Zr₃S₄Te₂ (C2/m) by r2SCAN+D3(BJ) -> mean distance from the Zr site to its first shell of neighbours 2.645 Å